DFT results

compound & space group & case & method & static dielectric constant & lab value \\
\hline
YAgO2 & P63/mmc & - & DFT-PBEsol & 10.6 & - \\
TaAsO$_5$ & P4/nmm, no. 129 & -2.4% strain applied along the [110] axis & DFT-PBEsol & 16.5 & - \\
Ca4PI5 & C2/m & - & DFT-PBEsol & 8.7 & - \\
titanite-type CaGe2O5 & C2/c & +2% biaxial strain in the (001) plane & DFT (r2SCAN) & 11.6 & unstrained CaGe2O5 (phase not stated): static permittivity 10.9 (ceramic, at 10 GHz) \\